Simulation summary

formula  symmetry  case  method  remark  result
VSe₂H  -  atomically thin sheet, 180°-twisted bilayer, Se-on-H stacking  DFT (r2SCAN)  -  IP 5.80 eV
Ir₃PtCoNi  Pc  2:2 superlattice  DFT (r2SCAN)  -  calculated band gap 0.00 eV
SrCaAg2AsP  P-3m1  2 + 2 superlattice  MS2  doubtful: it includes the strain energy of another functional's geometry  ΔEf -0.75 eV per atom
Nb₃V₃Ru₂  C2/m  2:2 superlattice  DFT (r2SCAN)  -  D_calc 8.748 g/cm³; mean nearest-neighbor separation 2.601 Å; length of lattice vector a 8.816 Å; lattice parameter b 6.246 Å; lattice parameter c 8.737 Å; conventional unit cell angle β 90.06 deg